DFT results

Calculations on a neutral Pt-site vacancy in B19 TiPt (titanium-rich, 32 atoms/cell) with r²SCAN yield a defect formation energy of 1.29 eV. Calculations on a neutral W vacancy (next to 6 S) in W2S3Se in P3m1 (24-atom cell, from the pure elements) with PET-OMat-S+D3(BJ) (machine-learned potential) yield a defect formation energy of 6.19 eV. Calculations on a neutral O interstitial in B6PN5 in P31m (36-atom cell, from the pure elements) with r2SCAN+rVV10 yield a defect formation energy of 3.50 eV. Calculations on a neutral Ir self-interstitial in Mo3IrCuAl3 in P3m1 (32-atom cell, μ_i = μ_i(pure element)) with PET-OMat-S (machine-learned potential) yield a defect formation energy of -2.18 eV. Calculations on a neutral C interstitial defect in cesium superoxide in I4/mmm (Cs-rich chemical potentials, 24 atoms per supercell, biaxial ε_∥ = -2% in (001)) with r²SCAN yield a defect formation energy of -5.04 eV. With PBEsol, we obtain for a neutral Mg-site vacancy in thortveitite-type magnesium diphosphate (33-atom cell, μ_i = μ_i(pure element)) a defect formation energy of 9.36 eV. Calculations on a neutral W-site vacancy (site 1 of 2) in TaW2Mo2C5 in P3m1 (40-atom cell, μ_i = μ_i(pure element)) with r²SCAN yield a defect formation energy of 6.01 eV. With LDA, we obtain for a neutral As-site vacancy (next to 2 Al and 2 In) in InGaAlAs3 in Imm2 (30-atom cell, μ_i = μ_i(pure element)) (remark: doubtful: it includes the strain energy of another functional's geometry) a defect formation energy of 3.17 eV. With LDA, we obtain for neutral antisite Rh on the Al sublattice (next to 2 Ir and 6 Rh) in IrRh2Al3 in Cmmm (24-atom cell, μ_i = μ_i(pure element)) a defect formation energy of 2.91 eV. Calculations on a neutral Mo interstitial in MoSiC2 in R3m (28-atom cell, from the pure elements) with PBEsol yield a defect formation energy of 2.17 eV. With PBEsol, we obtain for neutral antisite As on the In sublattice (site 1 of 3) in In3AlAsSb3 in R3m (32-atom cell, μ_i = μ_i(pure element)) a defect formation energy of 0.13 eV. Calculations on a neutral Rh interstitial in Rh in Fm-3m (27-atom cell, from the pure elements) with GFN1-xTB (tight binding) yield a defect formation energy of 5.01 eV. With PBEsol, we obtain for a neutral Ba-site vacancy in BaIn4 in I4/mmm (barium-rich, 25 atoms/cell) a defect formation energy of 2.94 eV. With PET-OMat-S (machine-learned potential), we obtain for a neutral K interstitial in KNaH2S2 in Pm (36-atom cell, from the pure elements) a defect formation energy of -0.57 eV. With r²SCAN, we obtain for a neutral Ru-site vacancy (next to 4 Al and 4 Ru) in Ru3Al in Fm-3m (aluminum-rich, 32 atoms/cell) (remark: doubtful: it includes the strain energy of another functional's geometry) a defect formation energy of 0.09 eV. Calculations on a neutral Ge self-interstitial in GeSn7 in P-43m (tin-rich, 32 atoms/cell) with PET-OMat-S (machine-learned potential) yield a defect formation energy of 1.42 eV. With r2SCAN+rVV10, we obtain for a neutral Se-site vacancy in sulvanite-type copper tantalum selenide in P-43m (32-atom cell, μ_i = μ_i(pure element)) (remark: doubtful: it includes the strain energy of another functional's geometry) a defect formation energy of 4.24 eV. Calculations on a neutral As self-interstitial in ZrCuSiAs in P4/nmm (32-atom cell, μ_i = μ_i(pure element)) with MACE-MPA-0 (machine-learned potential) yield a defect formation energy of 2.36 eV. With MACE-MPA-0 (machine-learned potential), we obtain for a neutral H interstitial defect in Ga2AlN3 in P63mc (48-atom cell, μ_i = μ_i(pure element)) a defect formation energy of 1.21 eV. With r²SCAN, we obtain for a neutral C-site vacancy (site 1 of 2) in epsilon-tungsten semicarbide (carbon-rich, 27 atoms/cell) a defect formation energy of 0.38 eV. With RPBE, we obtain for neutral antisite Ga on the Al sublattice (site 1 of 5) in GaAl5PAs5 in Pm (24-atom cell, μ_i = μ_i(pure element)) (remark: doubtful: it includes the strain energy of another functional's geometry) a defect formation energy of 0.33 eV. With LDA, we obtain for a neutral Sn-on-S antisite (site 3 of 4) in Sn4S4Se3Te in P3m1 (36-atom cell, from the pure elements) (remark: doubtful: it includes the strain energy of another functional's geometry) a defect formation energy of 1.50 eV. With SevenNet-0 (machine-learned potential), we obtain for a neutral Ti-site vacancy in TiMoN in P3m1 (27-atom cell, μ_i = μ_i(pure element)) a defect formation energy of 4.10 eV. With MACE-MPA-0+D3(BJ) (machine-learned potential), we obtain for a neutral Li interstitial defect in antiperovskite Na3OCl (35-atom cell, μ_i = μ_i(pure element)) a defect formation energy of 1.56 eV. Calculations on a neutral Mo-site vacancy (next to 6 S) in MoSSe in P-6m2 (24-atom cell, μ_i = μ_i(pure element)) with revPBE (remark: doubtful: it includes the strain energy of another functional's geometry) yield a defect formation energy of 6.39 eV. With revTPSS, we obtain for neutral antisite Se on the Te sublattice (next to 2 Bi and 1 Sc) in a sheet of BiScSeTe2 (20-atom cell, μ_i = μ_i(pure element)) (remark: doubtful: it includes the strain energy of another functional's geometry) a defect formation energy of -0.46 eV. Calculations on a neutral Be-site vacancy in antifluorite diberyllium boride (beryllium-rich, 48 atoms/cell) with PET-OMAD-S (machine-learned potential) yield a defect formation energy of 2.80 eV. Calculations on a neutral Ge self-interstitial in Ge3Si3N8 in P-6 (28-atom cell, μ_i = μ_i(pure element)) with PET-OMat-S (machine-learned potential) yield a defect formation energy of 4.87 eV. With LDA, we obtain for a neutral Si-on-Ge antisite (site 1 of 2) in Si2CGe in R3m (32-atom cell, from the pure elements) (remark: doubtful: it includes the strain energy of another functional's geometry) a defect formation energy of -0.23 eV. Calculations on neutral antisite P on the Si sublattice in Si3P4 in I-43d (silicon-rich, 28 atoms/cell) with PBE yield a defect formation energy of 0.58 eV. With r²SCAN, we obtain for a neutral H interstitial defect in 3C-silicon carbide (silicon-rich, 54 atoms/cell) (remark: doubtful: it includes the strain energy of another functional's geometry) a defect formation energy of 2.90 eV. Calculations on a neutral Ta-site vacancy in wolframite indium tantalate (24-atom cell, μ_i = μ_i(pure element)) with PBEsol (remark: doubtful: it includes the strain energy of another functional's geometry) yield a defect formation energy of 18.08 eV.